{"compound": "amorphous ternary oxide containing indium and zinc in a mole ratio of 1 to 5", "system": "Zn atom (bonded to 4 O; to 3 O without the defect; 2.53 Å from the defect) at interstitial H (charge -1; as a hydroxyl; nearest metals Zn at 2.3 Å, Zn at 2.5 Å, Zn at 2.5 Å, Zn at 2.5 Å and In at 2.8 Å)", "method": "LAK on r²SCAN geometries", "remark": "such values missed their lab check; a learned potential made the glass; it may ionize in a larger cell; metals trap two of the electrons, and in HSE06 such forms are almost never as stable as charge +1; includes a lasting rearrangement of the glass; the sign means little, as η is near 1", "C_Q(⁶⁷Zn) [MHz]": -24.5}
{"compound": "AlN in the NaCl (B1) structure containing 12.5% magnesium and 4.17% tungsten on the metal sites", "system": "stress-free, one quasi-random Al40Mg6W2N48 cell", "method": "r²SCAN+rVV10", "effective coordination number of N": 5.8, "mean interatomic distance from N to its bonded neighbors [angstrom]": 2.036}